First-principles data

Ta2MoCu6Al3 (Cmmm, orthorhombic) by DFT-PBEsol -> density of states within about 0.4 eV of the Fermi energy 0.412 states/eV per atom, VRH shear modulus G 82.37 GPa, VRH Young's modulus 213.3 GPa, largest normal-mode wavenumber at the simulation cell's Brillouin-zone center 357.6 1/cm, ΔH_mix relative to TaCu2Al (P4/mmm) and MoCu2Al (P4/mmm) -21.15 meV atom⁻¹, Poisson's ratio (Hill) 0.295
Al3B3As4Sb2 (P3m1, trigonal) by r2SCAN+SOC -> mean atomic volume 20 Å³/atom
NaLiH2Se2 (P1) by DFT-r2SCAN -> largest normal-mode wavenumber at the simulation cell's Brillouin-zone center 2373 1/cm, ΔH_mix relative to LiHSe (Cc) and NaHSe (Cc) -1.408 meV atom⁻¹
CdSnAsSb (R3m, rhombohedral) by DFT-r2SCAN -> ΔHf -0.1 eV per atom
Pt4ZnCuAl2 (Cmmm, orthorhombic) by vdW-DF-cx -> density of states within about 0.2 eV of the Fermi energy 0.209 states/eV per atom
YZrBi (I4/mmm) by PET-OMAD-S (machine-learned potential) -> mean atomic volume 26 Å³/atom
NaZr2BiTe2 (R-3m, rhombohedral), at 4.5 GPa by DFT (LDA) -> density of states within about 0.2 eV of the Fermi energy 0.425 states/eV per atom
BiN2F5 (Immm, orthorhombic) by GW (G0W0 from HSE06) -> calculated direct gap Eg,dir 7.148 eV
BiGaO3 (R3c, rhombohedral) by LAK (remark: doubtful: it includes the strain energy of another functional's geometry) -> ΔHf -1.7 eV per atom
NbCdCl4 (C2/m, monoclinic) by HSE06+D3(BJ) -> density of states within about 0.2 eV of the Fermi energy 0.144 states/eV per atom
TiIr2Al (Fm-3m, cubic) by PET-OMAD-S (machine-learned potential) -> lowest zone-center optical phonon frequency (negative if imaginary) 131.6 1/cm
GeVCSn (Cc, monoclinic), at 5 GPa by DFT-PBEsol -> density of states within about 0.2 eV of the Fermi energy 0.474 states/eV per atom
SrGa2B2N (I4/mmm, tetragonal) by SevenNet-0 (machine-learned potential) (remark: without LO-TO splitting) -> maximum zone-center phonon frequency (no LO-TO splitting) 919 1/cm
CaSn2Se2S (Amm2) by rev-vdW-DF2 (remark: doubtful: the cell and its end members may not have kept one structure) -> ΔH_mix relative to CaSn2S3 (I4/mmm) and CaSn2Se3 (I4/mmm) 6.629 meV atom⁻¹
Mn2W (C2/m, monoclinic) by DFT-PBEsol -> lattice parameter a 9.446 Å, b-axis lattice constant 2.963 Å, lattice constant c 5.644 Å, mass per unit volume 13.01 g/cm³, mean NN distance 2.486 Å, β (conventional cell) 108.3 °
LaRu (P63/mmc, hexagonal) by HSEsol -> average Fermi velocity 7.923 10⁵ m/s, VRH shear modulus G 26.94 GPa, VRH Young's modulus 74.01 GPa, c11 123.0 GPa, c12 79.39 GPa, c13 63.20 GPa
CdB2PbO6 (R-3) by DFT (LDA) -> calculated band gap 1.3 eV
Ta4GaGe (I422, tetragonal) by DFT-HSE06 -> density of states within about 0.4 eV of the Fermi energy 0.425 states/eV per atom, largest normal-mode wavenumber at the simulation cell's Brillouin-zone center 310.3 1/cm
chalcopyrite cadmium silicon arsenide (I-42d, tetragonal), [110], [001] shear strain component = +4.5% by SCAN+rVV10 -> calculated band gap 0.9 eV; vs experimental value: unstrained CdSiAs2 (chalcopyrite, I-42d): band gap 1.51 eV
WFe2 (Fd-3m, cubic) by MGGAC -> net magnetization 1.8 Bohr magnetons per atom
TiRhPdAg (Pmmm, orthorhombic), fixed ZrRhPdAg cell by DFT-PBEsol -> lowest zone-center optical phonon frequency (negative if imaginary) -41.01 1/cm
MoCu2 (I4/mmm, tetragonal), fixed NbCu2 cell by DFT (LDA) -> density of states within about 0.2 eV of the Fermi energy 0.678 states/eV per atom, average Fermi velocity 4.919 10⁵ m/s
Na5CuO2Te (P4/mmm, tetragonal) by PET-MAD-S 1.6 (machine-learned potential) -> lowest zone-center optical phonon frequency (negative if imaginary) 95.71 1/cm, directionally averaged lattice thermal conductivity κL at 300 K 2.660 W/(m·K), in-plane (⊥ c) lattice thermal conductivity at 300 K 3.094 W/(m·K), c-axis κ_lat at 300 K 1.792 W/(m·K), average κL at 300 K (isotopically pure) 2.674 W/(m·K)
PdNi2Ga (P4/mmm), +0.8% biaxial strain in the (110) plane by DFT-PBEsol -> lowest zone-center optical phonon frequency (negative if imaginary) 120.8 1/cm
BeS (P42/mnm), +1% uniaxial strain along [001], other dimensions held by DFT (LDA) -> energy relative to the unstrained structure 0.858 meV atom⁻¹, uniaxial stress (+ tensile, − compressive) 1.973 GPa
TiCrNiAl (F-43m, cubic) by PET-OMat-S (machine-learned potential) -> ΔHf -0.2 eV per atom
Ti3NbPd8 (Immm, orthorhombic) by WC -> density of states within about 0.4 eV of the Fermi energy 0.589 states/eV per atom
SrIrGe2 (R-3m, rhombohedral) by DFT-HSE06 (remark: without LO-TO splitting) -> maximum zone-center phonon frequency (no LO-TO splitting) 202 1/cm
Ag4AuSn (C2), -2.4% uniaxial strain along [001] by DFT-r2SCAN (remark: without LO-TO splitting) -> maximum zone-center phonon frequency (no LO-TO splitting) 159 1/cm
Al5PAs4 (I-4) by PET-OMAD-S (machine-learned potential) -> VRH shear modulus G 37.03 GPa, VRH Young's modulus 94.46 GPa, c11 111.1 GPa, c12 45.02 GPa, c13 53.77 GPa, c33 103.0 GPa
Mo2AuC (R3m, rhombohedral) by DFT-PBEsol -> density of states within about 0.2 eV of the Fermi energy 0.776 states/eV per atom, average Fermi velocity 3.270 10⁵ m/s, VRH shear modulus G 80.28 GPa, VRH Young's modulus 216.0 GPa, c11 336.4 GPa, c12 144.6 GPa
Ta3Ti3N4 (P4mm) by DFT-r2SCAN -> mass per unit volume 10.49 g/cm³, mean NN distance 2.108 Å, lattice parameter a 3.046 Å, lattice constant c 12.67 Å, average distance from the Ti site to its first coordination shell 2.142 Å